Calculated properties

1. a-SiO2 surface at a coverage of 4.1 OH/nm², band of the rock of CH3 bonded to N (the lower in wavenumber of 2 such; one mode per cell) at the reacting site after the step (O)2Hf(NEtMe)2* + H2O → (O)2Hf(NEtMe)(OH)* + HNEtMe (earlier: Hf(NEtMe)4 binds at O-H and loses NEtMe as HNEtMe, then the grafted group loses NEtMe as HNEtMe to another O-H), lateral cell size 1.5 nm²: GGA-PBEsol (remark: not checked against measurements; one small patch, and a learned potential made the glass; the product may have lower forms; rough, from few k-points) sum of the two in-plane components of the infrared intensity per cell 4.0 km/mol
2. bare (1-102)-oriented α-Al2O3 substrate, ordered monolayer of the phosphonic acid C10H6F17O3P (R-PO(OH)2 → RPO3H* + H*, R = 1H,1H,2H,2H-perfluorodecyl, H* on a surface anion), 2.74 × 10¹⁴ molecules/cm², 2 per cell: BEEF-vdW on rev-vdW-DF2 geometries (remark: this kind of calculation missed its lab check; such changes were mostly too negative; protons moved, so the layer isn't quite the equation's product) vacuum level shift ΔE_vac on coating, excluding band bending 0.89 eV
3. gaseous AlCl2, name: aluminium dichloride: binary-encounter-Bethe (BEB) theory on G0W0 levels//ωB97X-D3(BJ) (remark: not checked against measurements) electron-impact TICS at 10 eV 0.114 Å², electron-impact TICS at 12 eV 0.369 Å², electron-impact TICS at 15 eV 1.78 Å², electron-impact TICS at 20 eV 4.41 Å², electron-impact TICS at 30 eV 7.57 Å², electron-impact TICS at 50 eV 9.73 Å²
4. ordered Hf0.5Zr0.5O2 [Pc, monoclinic], vacancy–gallium defect pair (VO–GaHf), at an O site coordinated by 2 Hf and 1 Zr (mean distance 2.11 Å), magnetic moment 1 μB in charge state 0 and 0 μB in charge state -1: HSE (remark: one charge is never the lowest (negative U); one vibration describes it poorly; such barriers missed their lab check, and real ones can be far lower) classical electron-capture energy barrier from the crossing of the configuration-coordinate curves, initial charge 0 0.18 eV, Marcus barrier for electron capture in charge state 0 0.06 eV
5. an O vacancy with added F near the interface of SiO2 on the polar faces of 4H-SiC, 0.7 Å into the amorphous SiO2 from interface 2, the C face, (000-1), of 4H-SiC against SiO2: HSE (remark: one site in one model; not checked against measurements) energy gain on capture of a free F atom (positive if bound) without change of the charge state +1 5.06 eV
6. Co replacing Si at the (131) twin boundary in C54-phase TiSi2, boundary solute density of one atom per 0.73 nm², a, b and c assigned from shortest to longest axis: GGA-PBEsol (remark: not checked against measurements) solute-induced change in the work of separation per solute atom in the Rice-Wang model, lowest-energy site on either fracture surface (negative = embrittling) 0.64 eV
7. O-vacancy defect near the interface between HfO2 and Ge(001), 0.4 Å into the amorphous HfO2 from interface 1, the upper (001) face of Ge against HfO2, total charge 0, reaction: the O vacancy + H2 → 2 H on its cations: RPBE (remark: one path at one site in one model; the bonds that change differ from those named; not checked against measurements) ΔEIS vs. neutral site + H2(g) 0.49 eV, transition-state energy, ETS, with the bare neutral site and H2 in the gas phase as the energy zero 1.52 eV, ΔEFS vs. neutral site + H2(g) -0.04 eV
8. amorphous indium gallium zinc oxide with an atomic ratio of In:Ga:Zn = 10:1:1, O atom (bonded to 3 In and 1 Zn; 3.31 Å from the defect) at an O vacancy (charge 0; the missing O was bonded to 4 In; nearest metals In at 1.7 Å, In at 2.0 Å, In at 2.5 Å, In at 2.9 Å and Zn at 3.7 Å): r²SCAN (remark: such values missed their lab check; a learned potential made the glass) ¹⁷O C_Q -1.56 MHz, asymmetry ηQ of the quadrupole coupling tensor 0.46
9. AlOs [Pm-3m, cubic], unsupported nanowire of diameter 0.57 nm with its axis along [111], made, modeled as a periodic Al5Os5 cell of 10 atoms: PBEsol on rescaled r2SCAN geometries (remark: partly reconstructed from the ideal cut; functionals differ widely on its moments) largest local magnetic moment on any atom 0.14 Bohr magnetons, minimum atomic magnetic moment m_min (negative when opposite to the largest moment) 0.00 Bohr magnetons, sum of local magnetic moments per 10-atom cell 0.38 Bohr magnetons
10. O-site Cl dopant in amorphous InGaZnO (In/Ga/Zn = 1/3/2), oxygen site, original nearest neighbors: Ga 1.85 Å, In 2.09 Å, In 2.09 Å: HSE (remark: a learned potential made the glass; not checked against measurements; one site in one model; one of its charges may have a lower form; in a larger cell the conduction band may take its electrons) (+/-) charge transition level below the CBM -0.31 eV
11. ordered In0.5Ga0.5As, primary As recoil, CuAu-type ordered zinc blende, 2 Ga + 2 In nearest neighbours, 144-atom supercell, 0 K, PKA ≈3° from [1-1-1] and 66° from the nearest bond, impact parameter 2.3 Å to the As atom 3.7 Å ahead along the path, single trajectory at E_PKA = 10.9 eV: r²SCAN (remark: not checked against measurements) highest potential energy of any trajectory frame, referenced to the ideal crystal 9.22 eV
12. β-Si3N4(0001) with 6.0 F and 6.0 NH per nm², ligand transfer F* + AlCl(CH3)2 → CH3* + AlFCl(CH3), which hands CH3 to a top Si atom (originally bonded to 3 N and 1 F), 1.50 nm² cell: ωB97M-V//r2SCAN+rVV10 with a CCSD(T) cluster correction (remark: not checked against measurements) adsorption energy of the unreacted molecule (negative = exothermic) -0.91 eV, reaction energy ΔE = E(separated products) − E(separated reactants) -0.29 eV, energy of the adsorbed product state with respect to the separated reactants -0.78 eV, reaction energy of the product desorption step 0.49 eV
13. Mg/Ti co-substituted AlN in the layered hexagonal phase, kept flat, with cation-site fractions of 8.33% and 8.33%, respectively, epitaxially strained to the (0001) plane of the wurtzite phase at -1% biaxial strain, single Al40Mg4Ti4N48 SQS: LDA (remark: not checked against measurements) a-axis length 3.100 Å, cell parameter c 4.400 Å
14. Ca/Si co-substituted Al0.75Sc0.25N in the layered hexagonal phase, kept flat, with cation-site fractions of 2.08% and 2.08%, respectively, zero pressure, one Al34Sc12SiCaN48 SQS: HSE06 on r2SCAN+rVV10 geometries (remark: this method missed its lab check) theoretical electronic band gap (counting any defect levels) 3.1 eV
15. amorphous In-Ga-Zn oxide (In:Ga:Zn = 2:1:1), Ga atom (with a share of the trapped electrons; neighbours O at 1.84, 1.87 and 1.88 Å; nearest metal In at 2.64 Å; 1.71 Å from the defect) at an O vacancy with one H 2.3 Å away (charge -1; as H on metal; the missing O was bonded to 1 In and 2 Ga; the metals nearest to the vacant site are Ga at 1.7 Å, In at 1.7 Å, Ga at 2.2 Å, Zn at 3.2 Å and In at 3.2 Å): HSE06 on r2SCAN geometries (remark: such values missed their lab check; a learned potential made the glass; it may ionize in a larger cell; metals trap two of the electrons, and in HSE06 such forms are almost never as stable as charge +1) ⁷¹Ga quadrupolar coupling constant C_Q 18.3 MHz, asymmetry ηQ of the quadrupole coupling tensor 0.51
16. monoclinic HfO2 [P21/c], Nb on Hf's site next to interstitial N, charge -1, spin 1/2, about C1 symmetry: DD-PBE0 on HSE06 geometries (remark: this charge is never the stable one) total net spin on hafnium atoms 0.03 electrons, total net spin on nitrogen atoms 0.02 electrons, total net spin on niobium atoms 0.79 electrons, total net spin on oxygen atoms 0.15 electrons